Simulation summary

WC gives Co2 Ir1 Pt1 Si4 (No. 6) (1 + 1 superlattice) an average DOS within approximately ±0.4 eV of the Fermi level of 0.349 states/eV per atom.

WC gives Ba3SrSb2 (Immm) an average DOS within approximately ±0.4 eV of the Fermi level of 0.535 states/eV per atom.

RPBE gives Cu4 O2 S1 Se1 (No. 4) (2 + 2 superlattice) an average DOS within approximately ±0.4 eV of the Fermi level of 0.424 states/eV per atom.

rSCAN predicts that Al2 Ge1 Si1 Y2 (No. 12) (2 + 2 superlattice) has an average DOS within approximately ±0.4 eV of the Fermi level of 0.274 states/eV per atom.

revPBE predicts that Ge1 Pd1 Pt1 Si1 (No. 6) (1 + 1 superlattice) has an average DOS within approximately ±0.4 eV of the Fermi level of 0.273 states/eV per atom.

DFT (LDA) gives Al1 Sb1 Ti2 (No. 47) an average DOS within approximately ±0.4 eV of the Fermi level of 0.746 states/eV per atom.

revPBE gives Na1 O3 Ti2 (No. 164) (remark: doubtful: the average over energy may be far from the value at the Fermi level itself, and can even change the other way) an average DOS within approximately ±0.4 eV of the Fermi level of 0.350 states/eV per atom.

DFT (LDA) gives TiFeSn (F-43m) an average DOS within approximately ±0.4 eV of the Fermi level of 1.463 states/eV per atom, a near-E_F spin polarization of -20.72 % and a maximum local spin moment of 1.127 μ_B.

PW91 gives ordered CdTe0.5Se0.5 (No. 129) (4 + 4 superlattice) (remark: doubtful: the k-mesh, or the interpolation on it, may be too coarse) an average DOS within approximately ±0.4 eV of the Fermi level of 0.249 states/eV per atom.

MS2 gives Al1 As1 Ga1 N1 (No. 156) an average DOS within approximately ±0.4 eV of the Fermi level of 0.129 states/eV per atom.

DFT (PBEsol) predicts that Co1 Fe2 Ni1 (No. 123) has an average DOS within approximately ±0.4 eV of the Fermi level of 1.100 states/eV per atom, a near-E_F spin polarization of -40.20 % and a maximum local spin moment of 2.571 μ_B.

DFT (PBE) gives C2 Cr1 Ta1 Ti2 (No. 194) an average DOS within approximately ±0.4 eV of the Fermi level of 0.489 states/eV per atom, a near-E_F spin polarization of 10.20 % and a maximum local spin moment of 2.547 μ_B.

revPBE predicts that Cu1 In1 Mn1 Ni1 (No. 129) (1 + 1 superlattice) has an average DOS within approximately ±0.4 eV of the Fermi level of 0.550 states/eV per atom, a near-E_F spin polarization of -28.73 % and a maximum local spin moment of 3.437 μ_B.

DFT (PBE) gives Ba1 O6 Ru1 Sr1 Ti1 (No. 123) (2 + 2 superlattice) (remark: doubtful) an average DOS within approximately ±0.4 eV of the Fermi level of 0.335 states/eV per atom.

DFT (r2SCAN) predicts that Cu2 Ni1 Sn1 (No. 63) has an average DOS within approximately ±0.4 eV of the Fermi level of 0.430 states/eV per atom.

DFT (r2SCAN) gives SrGaSi (Pmna) (2 + 2 superlattice) an average DOS within approximately ±0.4 eV of the Fermi level of 0.402 states/eV per atom.